{"formula": "monoclinic InGaAl2N3As", "sg": "Pm", "xc": "LAK", "remark": "doubtful: it includes the strain energy of another functional's geometry", "formation energy referenced to the Pm phases of Ga2Al2N3As and In2Al2N3As [meV per atom]": 62.27}
{"formula": "tetragonal Sc3NiIn2", "sg": "P4/mmm", "xc": "PBEsol", "B_0 [GPa]": 85}
{"formula": "tetragonal Zr2Co", "sg": "I4/mcm", "xc": "BLYP", "calculated band-gap energy [eV]": 0.00, "lab value": "band gap = 0 eV (a metal, no gap)"}
{"formula": "chalcopyrite CuAlS2", "case": "+3% biaxial strain in the (110) plane", "xc": "r2SCAN", "lowest zone-center optical phonon frequency (negative if imaginary) [1/cm]": 77.23}
{"formula": "orthorhombic Ta2HfAsP2", "sg": "Amm2", "case": "on the lattice of Ta2NbAsP2", "xc": "mBEEF", "calculated band-gap energy [eV]": 0.00}
{"formula": "monoclinic AlGa3P2Sb2", "sg": "C2", "case": "-2% biaxial strain in the (100) plane", "xc": "r2SCAN", "volume per atom [Å³/atom]": 23.7}
{"formula": "tetragonal YbRu2P2", "sg": "I4/mmm", "xc": "HSE06", "volume per atom [Å³/atom]": 15.8}
{"formula": "tetragonal LuRuIn5", "sg": "P4/mmm", "case": "on the lattice of LaRuIn5", "xc": "PBEsol", "electronic DOS in a window of about ±0.2 eV centered on the Fermi energy [states/eV per atom]": 0.434}
{"formula": "TaVIr2", "sg": "I-4m2", "xc": "PBEsol", "elastic-constant Debye temperature T_D [K]": 333.9}
{"formula": "cubic MgTi2O4", "sg": "Fd-3m", "xc": "GFN1-xTB (tight binding)", "volume per atom [Å³/atom]": 9.2}
{"formula": "monoclinic Mg2La2Ag2Si3Ge", "sg": "C2", "xc": "HISS+SOC", "calculated band-gap energy [eV]": 0.00}
{"formula": "cubic NaBaAs", "sg": "F-43m", "xc": "r2SCAN", "maximum zone-centre phonon frequency ω_max of the modelled cell [1/cm]": 162.1}